Simulation summary

Calculations on Fe2AlVO6 [R3] (start: HSE06) with G0W0 from HSE06 yield a HSE06+G0W0 band gap of 2.19 eV, a minimum direct quasiparticle gap within a single spin channel (G_0W_0, HSE06 starting point) of 2.22 eV, a spin splitting of the conduction band edge (HSE06+G0W0) of 1.97 eV and a splitting between majority- and minority-spin valence band edges in HSE06-based G0W0 of 1.86 eV. Calculations on Cu3Mn2SbO6 [C2/m] (start: HSE06) with G0W0 from HSE06 yield a HSE06+G0W0 band gap of 2.73 eV, a minimum direct quasiparticle gap within a single spin channel (G_0W_0, HSE06 starting point) of 2.76 eV, a spin splitting of the conduction band edge (HSE06+G0W0) of 0.00 eV and a splitting between majority- and minority-spin valence band edges in HSE06-based G0W0 of 0.00 eV.